Calculated properties

Compound  Space group  System  Method  Result
Al2NP  Pmn2_1  -1% biaxial strain in the (001) plane  DFT-r2SCAN  calculated energy band gap 0.64 eV
sodium copper oxide (Na5CuO4)  C2/m  -  DFT-PBEsol  formation energy from the elements -1.13 eV atom⁻¹